First-principles data

Crystal	Symmetry	System	Method	Remark	Result
SnNiTe2	R-3m	-	PBEsol	-	stiffness matrix element C13 61.79 GPa; stiffness matrix element C33 91.67 GPa; stiffness matrix element C44 44.67 GPa; isotropically averaged Drude plasma energy 6.962 eV; basal-plane Drude plasma energy ħω_p 6.701 eV; c-axis Drude plasma frequency 7.457 eV
Ga5Al2SbAs6	R3m	+1% uniaxial strain along [11-20]	HISS+SOC	-	V/N 23.4 Å3/atom
Ba2Ag2SeTeF2	P4mm	+3% biaxial strain in the (100) plane, other dimensions held	TASK	-	computed minimum direct energy gap 2.319 eV
AlSb (aluminum antimonide)	F-43m	+1.6% (110) biaxial strain	LDA	-	strain energy 5.066 meV/atom; average in-plane stress (tensile positive) 1.785 GPa
CoRhTa	P63/mmc	biaxially strained by +3% in the (0001) plane, cell otherwise fixed	r²SCAN	-	computed band gap E_g 0.00 eV
Ti3C	Immm	-	PBEsol	-	average DOS within approximately ±0.2 eV of the Fermi level 0.938 states/eV per atom; average band velocity magnitude at E_F 2.231 10⁵ m/s; isotropically averaged Drude plasma energy 3.393 eV; directionally averaged resistivity–mean free path product 11.54 10⁻¹⁶ Ω m²
SnInSe3	P-31m	-	r2SCAN+rVV10	doubtful: it includes the strain energy of another functional's geometry	enthalpy of formation -0.48 eV/atom
ordered Ga2SnTe0.5S0.5	I-4	-	PBEsol	-	lowest Γ-point phonon frequency excluding acoustic modes (imaginary reported as negative) 48.16 cm-1
Ni3Ir5Co	P31m	-	r²SCAN	-	average DOS within approximately ±0.4 eV of the Fermi level 1.183 states/eV per atom; spin polarization P close to the Fermi level -19.08 %; maximum phonon frequency at Γ (simulation cell) 264.4 cm-1; maximum atom-resolved spin moment 1.894 μ_B; Ir2Ni–Co2Ni mixing energy (P-3m1 endmembers as reference) 27.41 meV/atom
AuFe4Ti	F-43m	-	TM	doubtful	average DOS within approximately ±0.4 eV of the Fermi level 0.876 states/eV per atom; spin polarization P close to the Fermi level -39.25 %; maximum atom-resolved spin moment 2.266 μ_B
BaCoAsO6	P312	-	r²SCAN	-	lowest Γ-point phonon frequency excluding acoustic modes (imaginary reported as negative) 93.64 cm-1
Ni2CoFe	P4/mmm	-2% (001) biaxial strain	MEAM (force field)	-	lowest Γ-point phonon frequency excluding acoustic modes (imaginary reported as negative) 210.9 cm-1
In2LaNaCl6	R3	-	MS0	-	V/N 31.7 Å3/atom
NbCoSi	F-43m	-	MS2	-	enthalpy of formation -0.55 eV/atom
AgNiY2	Amm2	+2.25% [001]/[100] shear strain	PBEsol	-	average DOS within approximately ±0.2 eV of the Fermi level 0.669 states/eV per atom; average band velocity magnitude at E_F 3.901 10⁵ m/s; strain energy 0.940 meV/atom; shear stress component 0.617 GPa
BClBrI	P21/m	pressurized to 2 GPa	PET-OMat-S+D3(BJ) (machine-learned potential)	-	lowest Γ-point phonon frequency excluding acoustic modes (imaginary reported as negative) 40.11 cm-1
AlSc4YN6	P-3m1	-	HSE06	-	computed minimum direct energy gap 2.077 eV
Bi2Ba2O2Se3	C2/m	-	PBEsol	without LO-TO splitting	highest Γ-point phonon frequency 518 cm-1
AlNb2SiGe	Imm2	-	PET-OMat-S (machine-learned potential)	-	V/N 16.2 Å3/atom
Hg5CdTe6	P3m1	+0.8% uniaxial strain parallel to [0001]	r²SCAN	-	computed band gap E_g 0.00 eV
TiAgNaRb2Se4	C222	-	BEEF-vdW	doubtful: the cell and its end members may not have kept one structure	Rb2Ag2TiSe4–Rb2Na2TiSe4 mixing energy (C222 endmembers as reference) -5.849 meV/atom
Ni2Cr	Cmcm	lattice fixed to that of WNi2	r²SCAN	-	mean nearest-neighbor separation 2.553 Å; mean distance between the chromium site and the 12 closest atoms 2.580 Å
InCdPSe	R3m	-	MACE-MPA-0 (machine-learned potential)	-	V/N 27.9 Å3/atom
BaCaAg2As2	P-3m1	-1% biaxial strain in the (11-20) plane	r2SCAN+SOC	-	V/N 24.5 Å3/atom